Task: estimate the SevenNet-0 (machine-learned potential) result for Ti substituting for Zr (14-fold site) in Zr3AlN (Cmcm) (1 in 18).
Answer: ΔE_sub 0.2 eV

Q: What does DFT-PBEsol give for arsenic incorporated on the iridium sublattice in cubic Cs2KIrBr6 (Fm-3m) (on 1 of 4 sublattice sites)?
A: The ΔE_sub is -1.0 eV.

Task: estimate the r2SCAN+D3(BJ)-ATM result for orthorhombic Nb6Mo5Ru (Immm).
Answer: volume per atom 16 Å3/atom

Task: estimate the SCAN+rVV10 result for niobium incorporated on the aluminum sublattice in cubic MoAl12 (Im-3) (on 1 of 48 sublattice sites).
Answer: average DOS within approximately ±0.4 eV of the Fermi level 0.346 states/eV per atom

Task: estimate the DFT (r2SCAN) result for Au substituting for Cu in W2CoPt4Cu (Pmmm) (1 in 4).
Answer: average DOS within approximately ±0.4 eV of the Fermi level 0.994 states/eV per atom, total spin magnetic moment of the cell 0.000 μB and maximum local spin moment 1.970 μB

Task: estimate the DFT-PBEsol result for a neutral Mn-on-Ga antisite in TaMnGa2 (P4/mmm) (32-atom cell) (remark: doubtful).
Answer: total spin magnetic moment of the cell 21.21 μB

Task: estimate the rigid-ion Morse (force field) result for tetragonal Li2BaGeO4 (I-42m) (remark: without LO-TO splitting).
Answer: highest optical phonon frequency at Γ 817 cm^-1

Task: estimate the PET-OMat-S (machine-learned potential) result for a monoclinic Hf2Nb2C3(001) slab (C2/m) (16.0-Å-thick slab).
Answer: specific surface energy 1.9 J/m2

Q: What does DFT-PBEsol give for a cubic VMnFeCo(110) slab (F-43m) (8.0-Å-thick slab) (remark: doubtful)?
A: The average DOS within approximately ±0.2 eV of the Fermi level is 0.878 states/eV per atom, the spin polarization near the Fermi level is -17.42 % and the maximum local spin moment is 2.726 μB.

Q: What does DFT (r2SCAN) give for the (110) surface of Ti4FePd3 (P4/mmm) (10.0 Å film)?
A: The average DOS within approximately ±0.2 eV of the Fermi level is 0.966 states/eV per atom.

Task: estimate the rVV10 result for chlorine incorporated on the selenium sublattice (next to 1 Ge and 1 Sb) in triclinic GeSb3Se6 (P1) (on 1 of 18 sublattice sites).
Answer: lattice constant a 7.209 Å, cell length b 7.102 Å and lattice parameter c 7.853 Å

Q: What does DFT-PBEsol give for Fe substituting for Co in V2CrCo (P4/mmm) (1 in 8)?
A: The ΔE_sub is -0.2 eV.

Q: What does r2SCAN+D3(BJ)-ATM give for a neutral vacancy on the iodine sublattice (next to 3 K, 2 Na and 1 Tl) in monoclinic K2NaTlI4 (P2/m) (32-atom supercell)?
A: The total spin magnetic moment of the cell is 1 μB and the maximum local spin moment is 0.247 μB.

Q: What does PET-OMAD-S (machine-learned potential) give for neutral palladium on the tellurium site (3-fold site) in rhombohedral Pd2Te3 (R-3m) (Pd-rich limit, 35-atom supercell)?
A: The formation energy E_f is 0.3 eV.

Q: What does hybrid DFT (HSE06) give for the (001) surface of MgIr2O6 (P42/mnm) (9.3 Å film)?
A: The average DOS within approximately ±0.2 eV of the Fermi level is 0.515 states/eV per atom.

Task: estimate the DFT (r2SCAN) result for a monoclinic PdAuBi4(010) slab (P2_1/c) (13.6-Å-thick slab).
Answer: specific surface energy 0.4 J/m2